Calculations on Gd8V7O24 (P-1) with r2SCAN+U (remark: the magnetic order is undecided) yield a largest atomic moment of 6.85 μB, a magnetisation of 1.15 T and a lead of parallel spins over the best other order of -14 meV per magnetic atom.

Calculations on K₇AsTeS (P6₃mc, #186) with r2SCAN+rVV10 yield a volume of 38 Å³ per atom.